At the LDA level, BeCN2 (I-4m2) shows a C$_{33}$ of 498.3 GPa, a C$_{44}$ of 4.79 GPa and a polycrystalline Poisson's ratio ν (Hill average) of 0.382.
According to GGA-PBEsol, BaGe2Te3 (P-3m1) has a C$_{33}$ of 81.17 GPa, a C$_{44}$ of 45.28 GPa, a polycrystalline Poisson's ratio ν (Hill average) of 0.236, a v$_L$ (polycrystal) of 3.743 km s⁻¹, an isotropic aggregate V$_S$ of 2.201 km s⁻¹ and a Debye temperature from elastic constants of 231.9 K.
According to LDA, MgLu2SnO6 (R-3) has a C$_{33}$ of 174.2 GPa, a C$_{44}$ of 63.11 GPa, a polycrystalline Poisson's ratio ν (Hill average) of 0.271, a v$_L$ (polycrystal) of 5.197 km s⁻¹, an isotropic aggregate V$_S$ of 2.911 km s⁻¹ and a Debye temperature from elastic constants of 421.0 K.
According to GGA-PBEsol, La$_2$Al$_2$Se (R$\bar{3}$m, no. 166) has a C$_{33}$ of 85.11 GPa, a C$_{44}$ of 57.41 GPa, a Drude ħω_p (rms average over x, y and z) of 2.570 eV, a basal-plane Drude plasma energy ħω_p of 2.528 eV, a c-axis unscreened plasma energy of 2.650 eV and a ρ × λ (directional average) of 33.56 10⁻¹⁶ Ω m².
According to HSE06+D3(BJ), NbWS4 (Amm2) (remark: doubtful) has a C$_{33}$ of 87.52 GPa, a C$_{44}$ of 28.28 GPa and a polycrystalline Poisson's ratio ν (Hill average) of 0.205.
According to GGA-PBEsol, NaSrTlCl$_6$ (P312, no. 149) has a C$_{33}$ of 19.00 GPa, a C$_{44}$ of 5.58 GPa, a polycrystalline Poisson's ratio ν (Hill average) of 0.342, a v$_L$ (polycrystal) of 2.708 km s⁻¹, an isotropic aggregate V$_S$ of 1.328 km s⁻¹ and a Debye temperature from elastic constants of 144.8 K.
At the rVV10 level, Zr$_2$SSe$_2$Te (P3m1, no. 156) shows a C$_{33}$ of 43.50 GPa, a C$_{44}$ of 10.61 GPa and a polycrystalline Poisson's ratio ν (Hill average) of 0.251.
According to GGA-PBEsol, Mg$_3$AlB$_8$ (P6/mmm, no. 191) has a C$_{33}$ of 319.5 GPa, a C$_{44}$ of 68.12 GPa, a polycrystalline Poisson's ratio ν (Hill average) of 0.184, a v$_L$ (polycrystal) of 10.97 km s⁻¹, an isotropic aggregate V$_S$ of 6.825 km s⁻¹ and a Debye temperature from elastic constants of 1070 K.
At the HISS level, HfAu$_5$ (P$\bar{6}$2m, no. 189) shows a C$_{33}$ of 236.8 GPa, a C$_{44}$ of 27.68 GPa, a polycrystalline Poisson's ratio ν (Hill average) of 0.370, a v$_L$ (polycrystal) of 3.478 km s⁻¹, an isotropic aggregate V$_S$ of 1.577 km s⁻¹ and a Debye temperature from elastic constants of 202.9 K.
At the HSE level, Y$_3$OsZn$_2$ (P4/mmm, no. 123) shows a C$_{33}$ of 95.76 GPa, a C$_{44}$ of 55.51 GPa, a polycrystalline Poisson's ratio ν (Hill average) of 0.254, a v$_L$ (polycrystal) of 4.303 km s⁻¹, an isotropic aggregate V$_S$ of 2.470 km s⁻¹ and a Debye temperature from elastic constants of 291.7 K.
According to GGA-PBEsol, ZrZnAg (P4/nmm, no. 129) has a C$_{33}$ of 140.8 GPa, a C$_{44}$ of 60.55 GPa, a Drude ħω_p (rms average over x, y and z) of 4.669 eV, a basal-plane Drude plasma energy ħω_p of 4.758 eV, a c-axis unscreened plasma energy of 4.486 eV and a ρ × λ (directional average) of 11.48 10⁻¹⁶ Ω m².
According to r²SCAN, Ti$_2$Al (P6$_3$/mmc, no. 194) has a C$_{33}$ of 245.0 GPa, a C$_{44}$ of 76.65 GPa, a polycrystalline Poisson's ratio ν (Hill average) of 0.243, a v$_L$ (polycrystal) of 7.367 km s⁻¹, an isotropic aggregate V$_S$ of 4.292 km s⁻¹ and a Debye temperature from elastic constants of 557.3 K.